{"formula": "FeWO3F3", "sg": "R3", "xc": "r2SCAN meta-GGA", "bulk modulus B [GPa]": 28}
{"formula": "delafossite CuScO2", "sg": "R-3m", "xc": "r2SCAN meta-GGA", "bulk modulus B [GPa]": 150}
{"formula": "Nb2Mn4Al3C3", "sg": "Cmcm", "xc": "r2SCAN meta-GGA", "bulk modulus B [GPa]": 145}
{"formula": "KSr3AlTiRu2O12", "sg": "Fd-3m", "xc": "r2SCAN meta-GGA", "bulk modulus B [GPa]": 184}
{"formula": "InOsO4", "sg": "P21/c", "xc": "r2SCAN meta-GGA", "bulk modulus B [GPa]": 191}
{"formula": "Nb7O17", "sg": "C2/c", "xc": "r2SCAN meta-GGA", "bulk modulus B [GPa]": 132}
{"formula": "VOF", "sg": "P-1", "xc": "r²SCAN+U", "bulk modulus B [GPa]": 169}
{"formula": "Rb2SiF6", "sg": "Fm-3m", "xc": "r²SCAN+rVV10", "bulk modulus B [GPa]": 25}